Computed values

Ni5GeAs2 (001) [Immm, no. 71], film thickness 11.2 Å by r2SCAN+rVV10 -> DOS near E_F (about ±0.2 eV) 0.578 states/eV per atom
Pd3Cu7 [C2/m, no. 12] by BEEF-vdW -> DOS near E_F (about ±0.2 eV) 0.300 states/eV per atom
Hf2Ti2BiSb [I4mm], (100) surface, 4.0 Å film by hybrid DFT (HSE06) -> DOS near E_F (about ±0.2 eV) 0.488 states/eV per atom
MgLaPt [P4/nmm], (100) surface, 4.2 Å film by DFT (r2SCAN) -> DOS near E_F (about ±0.2 eV) 0.717 states/eV per atom
Nb2CuSi2 (010) [Immm, no. 71], film thickness 12.9 Å by r2SCAN+SOC -> DOS near E_F (about ±0.2 eV) 0.542 states/eV per atom
Au3Ag7 (001) [C2/m, no. 12], film thickness 14.3 Å by hybrid DFT (HSE06) (remark: doubtful) -> DOS near E_F (about ±0.2 eV) 0.262 states/eV per atom
Y5Bi4Se (100) [I4/m, no. 87], film thickness 19.4 Å by r2SCAN+D3(BJ)-ATM+SOC (remark: doubtful) -> DOS near E_F (about ±0.2 eV) 0.320 states/eV per atom
Fe5NiAl6 [Cmmm], (010) surface, 12.1 Å film by MS-PBEl -> DOS near E_F (about ±0.2 eV) 0.570 states/eV per atom, near-E_F spin polarization -6.23 %, maximum atom-resolved spin moment 2.304 μ_B
XA-type Mn2CoGa (110), film thickness 8.0 Å by N12 (remark: doubtful) -> DOS near E_F (about ±0.2 eV) 1.058 states/eV per atom, near-E_F spin polarization 18.14 %, maximum atom-resolved spin moment 3.031 μ_B
alpha-tin [Fd-3m, no. 227] by DFT (LDA) -> DOS near E_F (about ±0.2 eV) 0.078 states/eV per atom
Fe4Rh5Zn (110) [P4/mmm, no. 123], film thickness 6.3 Å by HSEsol -> DOS near E_F (about ±0.2 eV) 0.308 states/eV per atom, near-E_F spin polarization -47.18 %, maximum atom-resolved spin moment 3.694 μ_B
Y4Al2O (100) [I4/mmm, no. 139], film thickness 6.8 Å by SOGGA -> DOS near E_F (about ±0.2 eV) 1.009 states/eV per atom